{"formula": "Mg3Pd12Al", "sg": "P4/mmm", "case": "neutral vacancy on the Mg sublattice (VMg) (site 1 of 2), 32-atom simulation cell", "xc": "DFT-r2SCAN", "DOS within ~0.4 eV of E_F [states/eV per atom]": 0.818}